Simulation summary

* CaAl2Te4 in No. 125, -0.5% (001) biaxial strain: WC total energy per atom referenced to zero strain 0.375 meV per atom, average in-plane normal stress (+ tensile, − compressive) -0.313 GPa
* KNbO3 in No. 38, under +3.38% shear between [001] and [100]: r2SCAN+D3(BJ)-ATM total energy per atom referenced to zero strain 3.869 meV per atom, shear component of the stress tensor 2.957 GPa
* ordered Ge0.25Si0.75 in No. 115, -0.75% (001) biaxial strain: rSCAN total energy per atom referenced to zero strain 1.297 meV per atom, average in-plane normal stress (+ tensile, − compressive) -1.352 GPa
* SrCa4CdSe6 in C2/m, -3.6% biaxial strain in the (010) plane, other dimensions held: r2SCAN+SOC total energy per atom referenced to zero strain 29.78 meV per atom, average in-plane normal stress (+ tensile, − compressive) -5.454 GPa
* SnPb2O4 in P1, +4.5% biaxial strain in the (001) plane, other dimensions held: rVV10 total energy per atom referenced to zero strain 22.99 meV per atom, average in-plane normal stress (+ tensile, − compressive) 4.175 GPa
* NbP2 in No. 12, +2.4% [010] uniaxial strain: PET-OMat-S (machine-learned potential) total energy per atom referenced to zero strain 5.244 meV per atom, uniaxial stress (tension positive) 4.022 GPa
* InBN2 in No. 115, uniaxial ε_[001] = +3%, ε⊥ = 0: r²SCAN total energy per atom referenced to zero strain 11.63 meV per atom, uniaxial stress (tension positive) 12.68 GPa
* SnPtS2Se2 in No. 12, -1.6% [001] uniaxial strain: PET-MAD-S 1.6+D3(BJ) (machine-learned potential) total energy per atom referenced to zero strain 2.213 meV per atom, uniaxial stress (tension positive) -1.918 GPa
* Ba2SrCu3O6 in No. 12, +1.6% (100) biaxial strain: PBEsol total energy per atom referenced to zero strain 5.168 meV per atom, average in-plane normal stress (+ tensile, − compressive) 3.572 GPa
* CdZnS2 in P3m1, -1% biaxial strain in the (0001) plane: r²SCAN total energy per atom referenced to zero strain 1.737 meV per atom, average in-plane normal stress (+ tensile, − compressive) -1.136 GPa
* ordered Ga0.25Al0.75P0.25As0.75 in No. 8, -1.5% equibiaxial strain in (010), other strain components zero: vdW-DF2 total energy per atom referenced to zero strain 5.257 meV per atom, average in-plane normal stress (+ tensile, − compressive) -2.347 GPa
* InGa5BAs7 in R3m, -1.5% uniaxial strain along [0001]: r2SCAN+rVV10 total energy per atom referenced to zero strain 2.465 meV per atom, uniaxial stress (tension positive) -2.360 GPa